{"formula": "tantalum nitride", "sg": "Fm-3m, #225", "case": "free-standing [110] NW (diameter 1.02 nm), 24-atom Ta₁₂N₁₂ repeat unit, axial transport at 300 K", "xc": "RPBE on rescaled r²SCAN geometries", "remark": "not checked against measurements", "conductance in the ballistic limit (Fermi energy shifted by -0.2 eV) [G₀]": 5.62, "conductance in the ballistic limit (Fermi energy shifted by -0.1 eV) [G₀]": 4.78, "conductance in the ballistic limit (Fermi energy shifted by +0.1 eV) [G₀]": 4.99, "conductance in the ballistic limit (Fermi energy shifted by +0.2 eV) [G₀]": 5.91}